amorphous InGaZnO4, O atom (of a hydroxyl; neighbours Ga at 1.89 Å (which has 4 O), Zn at 2.03 Å (4 O); H at 0.984 Å; 0.98 Å from the defect) at interstitial H (charge +1; as a hydroxyl; nearest metals Ga at 2.3 Å, Ga at 2.4 Å, Zn at 2.6 Å, Zn at 2.6 Å and Ga at 2.9 Å) by r2SCAN ΔSCF (remark: a learned potential made the glass; without the cell's charged background, about 0.2 eV higher per unit of positive charge) => O 1s BE shift vs. mean O BE of the defect-free film 1.46 eV